DFT results

Calculations on hexagonal Ti3Ni13 [P-6m2] with r²SCAN (remark: doubtful) yield a C44 of 72.73 GPa and a Poisson's ratio (Hill) of 0.310.

With r²SCAN, we obtain for a (100) slab of tetragonal CaFePN [P4/nmm] (5.4 Å film) a magnetic moment of 0.3 μB/atom.

With HSE, we obtain for Ba3Ga3Si2NbO14 [P321] a theoretical largest energy gap near the Fermi level of 5.207 eV and a theoretical HOMO-LUMO gap of 5.207 eV.

With HISS, we obtain for orthorhombic ScPtGe [Pnma] a DOS near E_F (about ±0.4 eV) of 0.287 states/eV per atom.

With HSE, we obtain for InGa3Al4P8 [R3m] a theoretical largest energy gap near the Fermi level of 1.879 eV and a theoretical HOMO-LUMO gap of 1.879 eV.

With evGW0@PBEsol, we obtain for orthorhombic Sc3InCr2O12 [Amm2] a median energy of optical transitions of 8.635 eV.

With GGA-PBEsol, we obtain for a neutral Zr-on-Sb antisite (ZrSb) in trigonal Zr6GeSb2 [P31m] (27-atom cell) a DOS near E_F (about ±0.4 eV) of 0.739 states/eV per atom.

With r²SCAN, we obtain for Mg2CdZnTe4 [Amm2] a lattice constant a of 4.519 Å, a cell parameter along the b axis of 9.067 Å and a cell parameter along the c axis of 12.81 Å.